Task: estimate the LAK on r2SCAN geometries result for InAs (space group F-43m) doped with Cd to 1.1×10²¹ cm⁻³ (6.25% substitution of In) (non-SOC calculation, ordered array of charge-neutral dopants, undoped r2SCAN+rVV10 cell parameters) (remark: not checked against measurements).
Answer: dopant-induced VB edge shift (host-core reference) 0.123 eV, valence-band-edge spectral weight after doping 97 %, percentage contribution of cadmium to the valence band maximum (VBM) 3.4 %, doping-induced conduction band edge shift (aligned at the host cores) 0.122 eV, band-unfolding weight of the CBM state 98 % and CBM weight on Cd 2.4 %

Q: What does TASK on r2SCAN geometries give for P-4m2 Si$_3$Ge with 2.5×10²⁰ Sb atoms/cm³ occupying 2.08% of the Ge positions (ordered alloy, periodic dopants in charge state q = 0, undoped lattice parameters from r2SCAN, w/o SOC) (remark: not checked against measurements)?
A: The dopant-induced VB edge shift (host-core reference) is -0.014 eV, the valence-band-edge spectral weight after doping is 99 %, the percentage contribution of antimony to the valence band maximum (VBM) is 0.7 %, the doping-induced conduction band edge shift (aligned at the host cores) is -0.064 eV, the band-unfolding weight of the CBM state is 98 % and the CBM weight on Sb is 2.6 %.

Task: estimate the TASK on r2SCAN geometries result for heavily doped β-Ga$_2$O$_3$ (C2/m) in which Sb occupies 2.5% of the Ga positions (N_Sb = 9.5×10²⁰ cm⁻³) (periodically repeated neutral dopants, site with 6 O neighbors and point symmetry m, r2SCAN lattice constants of the pristine host, no SOC) (remark: not checked against measurements).
Answer: dopant-induced VB edge shift (host-core reference) -0.013 eV, valence-band-edge spectral weight after doping 97 % and percentage contribution of antimony to the valence band maximum (VBM) 0.1 %

Task: estimate the HSE06 on r2SCAN geometries result for arsenic-doped Si$_3$Ge (P-4m2) with [As_Ge] = 1.5×10²¹ cm⁻³ (12.5% of that sublattice) (ordered alloy, periodic dopants in charge state q = 0, undoped lattice parameters from r2SCAN, w/o SOC) (remark: not checked against measurements).
Answer: dopant-induced VB edge shift (host-core reference) -0.107 eV, valence-band-edge spectral weight after doping 98 %, percentage contribution of arsenic to the valence band maximum (VBM) 2.8 %, doping-induced conduction band edge shift (aligned at the host cores) -0.267 eV, band-unfolding weight of the CBM state 91 % and CBM weight on As 9.9 %